DFT results

AuAg (space group R-3m) was studied in LDA (VWN) (remark: doubtful: it includes the strain energy of another functional's geometry), where its relative energy vs. the I41/amd polymorph equals 10.24 meV per atom.